Calculated properties

r2SCAN+rVV10 with HSE06 band edges run on tetragonal zinc fluoride (110)/hexagonal cadmium sulfide (10-10) finished: valence band lineup (ZnF2 measured from CdS) = -2.62 eV, conduction band lineup (ZnF2 measured from CdS) = 1.35 eV
r2SCAN+rVV10 run on face-centered cubic platinum(100)/tetragonal Sr3Ti2O7(001) (remark: this method failed a lab check: work of separation) finished: work of separation per unit area = 1.43 J m⁻²